Computed values

- molecular O2 at an interstitial site in a-In-Ga-O (In:Ga atomic ratio 2:1), at a site beside a void where it rests at charge 0 as a triplet O2 molecule, with O bonded to In at 2.46 Å, and O bonded to no metal, Fermi level at the conduction band minimum, against O2 gas: DFT-HSE06 (remark: a learned potential made the glass; not checked against measurements, and a related check on crystals missed; without dispersion; one site in one model) energy required to form the defect in charge state 0 2.48 eV, energy required to form the defect in charge state -1 1.10 eV, energy required to form the defect in charge state -2 0.32 eV